First-principles data

gaseous MoS⁺, quartet, cation of: molybdenum monosulfide by ωB97X-D3(BJ) -> Mo–S distance 2.033 angstrom
gaseous MoSF4, name: tetrafluorosulfidomolybdenum by ωB97X-D3(BJ) -> Mo–S distance 2.044 angstrom, Mo–F distance (center to ligand) 1.837 angstrom, minimum F-Mo-F angle 86 deg, widest F–Mo–F angle 149 deg, F–Mo–S interatomic angle 106 deg